Computed values

With r2SCAN+rVV10, we obtain for the clean TiN(100) surface after uptake of 11.2 H atoms/nm² (0.71 nm² cell) (remark: a rebuilt layer, which a real surface needn't reach; from a provisional projection) a mean H-N ICOHP for added H bonded to 1 N of -8.92 eV and a mean ICOBI per H–N bond, added H with 1 N neighbors of 0.86.